Simulation summary

When ordered ZrGe₀.₅Si₀.₅O₄ (space group P4̄m2) (+3% equibiaxial strain in (100), other strain components zero) is calculated with DFT-PBEsol (remark: doubtful), the hole eff. mass (directional harmonic avg.) is 2.529 m0.